crystal & symmetry & case & theory & displacement of the primary knock-on atom from its lattice site at 294.33 fs [Å] & displacement of the primary knock-on atom from its lattice site at 438.19 fs [Å] \\
\hline
GaN & P63mc, no. 186 & recoiling N atom, wurtzite, PKA bonded to 4 Ga, 192-atom supercell at 0 K, launched toward a bonded neighbor about 3° off that bond axis, 3° from the direction to a bonded neighbor, 71° from the c axis, impact parameter 0.1 Å with the Ga atom 1.9 Å ahead, single trajectory at a PKA energy of 29.7 eV & r2SCAN molecular dynamics & 4.31 & 4.50 \\